Within MACE-MPA-0 (machine-learned potential), LiP3O8 [C2/m] (remark: doubtful: it relaxed to a cell whose proportions differ from the given one's by over 8%) is found to have a ΔHf of -2.18 eV/atom. MgIn2SnN4 [Pmm2] was studied in PET-OMAD-S (machine-learned potential), where its ΔHf equals -0.12 eV/atom.